Simulation summary

titanium disilicide in Cmcm, freestanding nanowire (growth direction [001], diameter 0.95 nm), 18 atoms per unit cell, composition Ti₆Si₁₂ by r2SCAN meta-GGA (remark: magnetic here, unlike the bulk, perhaps spuriously) → mean change in bond length on relaxing from the ideal cut -0.4 %, largest distance between nuclei across the wire 8.1 Å
amorphous GaZnO_x (Ga/Zn = 2/1), Zn atom (bonded to 4 O; 1.90 Å from the defect) at an O vacancy (charge +2; the missing O was bonded to 2 Ga and 1 Zn; nearest metals Zn at 1.9 Å, Ga at 1.9 Å, Ga at 3.0 Å, Zn at 3.3 Å and Ga at 3.5 Å) by r2SCAN meta-GGA (remark: not checked against measurements; a learned potential made the glass; without the cell's charged background, about 0.2 eV higher per unit of positive charge; with the core hole its sign may differ) → initial-state Zn 1s binding-energy shift (relative to its element's mean in the defect-free film) 0.14 eV, initial-state Zn 1s binding-energy shift (relative to the same atom without the defect) 0.60 eV
gas-phase dissociative ionization e⁻ + InF3(OMe2) → InF2(OMe2) + F⁺ + 2 e⁻ by CCSD(T)//ωB97X-D3(BJ) (remark: not checked against measurements) → thermochemical threshold energy at 0 K 22.14 eV
zinc blende gallium arsenide, Zn at the Ga position next to N at the As position, charge -1, C3v symmetry, local vibrational mode: the 2nd highest of 2 by PBEsol at r2SCAN's lattice → harmonic wavenumber (64-site cell, one k-point) 422 cm-1